Simulation summary

Calculations on BaCu4As2 in R-3m with r2SCAN+rVV10 yield a density of states within about 0.2 eV of the Fermi level of 0.234 states/eV per atom.

Calculations on HfCuAl in Immm (in the HfCuZn lattice) with DFT-r2SCAN yield a density of states within about 0.2 eV of the Fermi level of 0.694 states/eV per atom, a Drude plasma energy (mean over directions) of 4.698 eV and a resistivity times mean free path, ρλ (mean over directions) of 10.21 10⁻¹⁶ Ω m².

Calculations on WTiSi₂ in P2₁/m with DFT-r2SCAN yield a density of states within about 0.2 eV of the Fermi level of 0.461 states/eV per atom.

Calculations on D022-Mn₃Ga with PBEsol+SOC yield a density of states within about 0.2 eV of the Fermi level of 0.768 states/eV per atom, a largest spin moment on one atom of 3.008 μB and a largest orbital moment on one atom, in size of 0.019 μB. Experimentally, Mn3Ga (I4/mmm) has an ordered moment of 3.29 μB (D0_22, for Mn, 2b site, total magnitude, tilted 21 deg from c-axis, neutron diffraction).

With vdW-DF-cx, we obtain for ordered Ta₀.₅Nb₁.₅Se in P4mm ((001)-plane biaxial strain: +3%, cell clamped out of plane) a density of states within about 0.2 eV of the Fermi level of 0.563 states/eV per atom, an energy relative to the unstrained cell of 36.99 meV/atom and a mean in-plane stress, positive in tension of 10.02 GPa.

With HSE06+D3(BJ), we obtain for In₃Te₄ in R3̄m (uniaxial [11̄00] strain of +1.5%, laterally clamped) a density of states within about 0.2 eV of the Fermi level of 0.175 states/eV per atom, an energy relative to the unstrained cell of 1.747 meV/atom and a uniaxial stress, positive in tension of 1.215 GPa.

With MS0, we obtain for La₂NiZn in Amm2 a density of states within about 0.2 eV of the Fermi level of 0.898 states/eV per atom and a mean Fermi velocity of 2.497 10⁵ m/s.

Calculations on PtPd in P-6m2 with HSE12 yield a density of states within about 0.2 eV of the Fermi level of 1.098 states/eV per atom and a mean Fermi velocity of 4.357 10⁵ m/s.

Calculations on CoMn₈ in I4/mmm (in the CoNi₈ lattice) with DFT (LDA) yield a density of states within about 0.2 eV of the Fermi level of 1.613 states/eV per atom and a largest spin moment on one atom of 0.000 μB.

With revTPSS, we obtain for Ti6O in Cmmm a density of states within about 0.2 eV of the Fermi level of 0.750 states/eV per atom.

Calculations on MgPt₅ in Cmmm with BLYP yield a density of states within about 0.2 eV of the Fermi level of 0.823 states/eV per atom.

Calculations on Y₃Zn₂Ga in P4/mmm with DFT-HSE06 yield a density of states within about 0.2 eV of the Fermi level of 0.576 states/eV per atom, a shear modulus (Hill average) of 40.05 GPa, a Young's modulus (Hill average) of 99.18 GPa, an elastic constant C11 of 94.98 GPa, an elastic constant C12 of 45.03 GPa and an elastic constant C13 of 48.50 GPa.

Calculations on YNi in Pm-3m with r2SCAN+rVV10 yield a density of states within about 0.2 eV of the Fermi level of 0.639 states/eV per atom, a mean Fermi velocity of 6.466 10⁵ m/s, a Drude plasma energy (mean over directions) of 6.189 eV and a resistivity times mean free path, ρλ (mean over directions) of 8.420 10⁻¹⁶ Ω m².

Calculations on BaAlZn2Ga2 in P-3m1 (on the lattice of BaMgZn2Ga2) with optB88-vdW yield a density of states within about 0.2 eV of the Fermi level of 0.476 states/eV per atom.

With SCAN, we obtain for TiCuCoAl in F-43m (on the lattice of TiIrCoAl) a density of states within about 0.2 eV of the Fermi level of 0.457 states/eV per atom, a mean Fermi velocity of 3.943 10⁵ m/s, a spin polarisation near the Fermi level of -41.19 % and a largest spin moment on one atom of 1.507 μB.

Calculations on In₄NP₃ in R3m ((0001)-plane biaxial strain: +3%, cell clamped out of plane) with BEEF-vdW (remark: doubtful: the average over energy may be far from the value at the Fermi level itself, and can even change the other way) yield a density of states within about 0.2 eV of the Fermi level of 0.060 states/eV per atom.

Calculations on Nb₂Ta in C2/m (uniaxial [100] strain of +0.5%) with rev-vdW-DF2 yield a density of states within about 0.2 eV of the Fermi level of 1.446 states/eV per atom, a mean Fermi velocity of 4.630 10⁵ m/s, an energy relative to the unstrained cell of 0.215 meV/atom and a uniaxial stress, positive in tension of 0.592 GPa.

Calculations on ZrTe2 in R-3m (-0.5% biaxial strain in the (0001) plane) with HSE06+D3(BJ) yield a density of states within about 0.2 eV of the Fermi level of 0.213 states/eV per atom, a mean Fermi velocity of 6.073 10⁵ m/s, an energy relative to the unstrained cell of 0.537 meV/atom and a mean in-plane stress, positive in tension of -0.426 GPa.

Calculations on Zr₂BiSb in R3m (uniaxial [0001] strain of -0.75%) with AM05 yield a density of states within about 0.2 eV of the Fermi level of 0.313 states/eV per atom and a mean Fermi velocity of 2.944 10⁵ m/s.

Calculations on CaAgSn₃ in I4mm (in the BaAgSn₃ lattice) with PBEsol+U yield a density of states within about 0.2 eV of the Fermi level of 0.368 states/eV per atom.

With r2SCAN+rVV10, we obtain for MgNi₂Cu₃ in P6/mmm a density of states within about 0.2 eV of the Fermi level of 0.483 states/eV per atom.

With DFT-PBEsol, we obtain for TaRhNi₂ in P4/mmm a density of states within about 0.2 eV of the Fermi level of 0.361 states/eV per atom, a mean Fermi velocity of 2.503 10⁵ m/s, a shear modulus (Hill average) of 126.3 GPa, a Young's modulus (Hill average) of 326.0 GPa, an elastic constant C11 of 391.9 GPa and an elastic constant C12 of 217.8 GPa.

With HISS, we obtain for Zr₃VP₄ in P3m1 a density of states within about 0.2 eV of the Fermi level of 0.325 states/eV per atom.

Calculations on Ba2PtCuN in P4/mmm with DFT-HSE06 yield a density of states within about 0.2 eV of the Fermi level of 0.273 states/eV per atom.